r2SCAN+rVV10 predicts that SnNb2O5 (P1) has a ΔE_f of -2.51 eV/atom.
r2SCAN+rVV10 predicts that Cr2CuAs2 (P4/nmm) has a ΔE_f of -0.15 eV/atom.
r²SCAN gives PdAgGa2 (C2/m) a ΔE_f of -0.32 eV/atom.
r²SCAN gives Ag2GaO(BO3) (P-3) a ΔE_f of -1.47 eV/atom.
When Cu2In (η, P63/mmc) is measured, the formation enthalpy is -24 kJ/mol. r²SCAN predicts that Cu2In (Fd-3m) has a ΔE_f of -0.04 eV/atom.
r²SCAN gives Y3CuTe5 (Pbam) a ΔE_f of -1.36 eV/atom.
r²SCAN predicts that CaZnSnN2 (R-3m) has a ΔE_f of -0.37 eV/atom.
r2SCAN+rVV10 predicts that Th2GaAs (I41/amd) has a ΔE_f of -1.02 eV/atom.
r²SCAN predicts that Ba2Ru2ZnSb4 (Cmcm) has a ΔE_f of -0.57 eV/atom.
r2SCAN+rVV10 predicts that SnWSe5 (P63mc) has a ΔE_f of -0.22 eV/atom.
r²SCAN gives CaFe4Al6Si2 (Immm) a ΔE_f of -0.30 eV/atom.
r2SCAN+rVV10 predicts that CoNi2P (I-4) has a ΔE_f of -0.38 eV/atom.
r²SCAN predicts that cesium platinide (P63/mmc) has a ΔE_f of -0.09 eV/atom.
r²SCAN gives ordered Mg0.25Zn0.75S (R3m) a ΔE_f of -1.10 eV/atom.
r2SCAN+rVV10 predicts that Ni3SnTe4 (P-3m1) has a ΔE_f of -0.14 eV/atom.
r²SCAN gives Ta6WBi (Pm-3) a ΔE_f of 0.09 eV/atom.
r2SCAN+rVV10 predicts that AgCuSF6 (P1) has a ΔE_f of -1.62 eV/atom.
r²SCAN gives BaCrMoTe4 (Pmma) a ΔE_f of -0.72 eV/atom.
r²SCAN predicts that Cs2Ca9S9BrCl (P4/mmm) has a ΔE_f of -2.33 eV/atom.
PBEsol predicts that VMn3Al2C2 (P63/mmc) has a ΔE_f of -0.27 eV/atom.
r2SCAN+rVV10 gives Ta3Sb4 (I-43d) a ΔE_f of 0.44 eV/atom.
r²SCAN gives Mg3Fe13V8O32 (C2/m) a ΔE_f of -2.16 eV/atom.
r²SCAN gives In4WO5 (I4) a ΔE_f of -1.44 eV/atom.
r2SCAN+rVV10 gives MgScVS4 (Cm) a ΔE_f of -1.64 eV/atom.
r²SCAN gives YThAu2InSn (P-4m2) a ΔE_f of -0.84 eV/atom.
r²SCAN gives Ba3NbAs3O (Pnma) a ΔE_f of -1.67 eV/atom.
r2SCAN+rVV10 gives LaMg2MnGaP4 (Pnma) a ΔE_f of -0.82 eV/atom.
r²SCAN predicts that TiSn3 (Cmce) (spin-restricted) has a ΔE_f of -0.04 eV/atom.
r²SCAN predicts that SrCd2O3 (C2/m) has a ΔE_f of -1.82 eV/atom.
r²SCAN predicts that ordered Cd0.2Zn0.8Te (P21) has a ΔE_f of -0.56 eV/atom.
r2SCAN+U predicts that Ni2MnGeO6 (P63/mcm) has a ΔE_f of -1.35 eV/atom.
r2SCAN+rVV10 predicts that ScAlNb2Te6 (Pnma) has a ΔE_f of -0.68 eV/atom.